Task: estimate the PBE result for Li8VO6 in No. 148.
Answer: average volume per atom 8.3 Å³/atom

Q: What does PBEsol give for MnCoTe2 in Pmma (-2% biaxial strain in the (001) plane)?
A: The net spin moment is 0.55 μ_B/atom.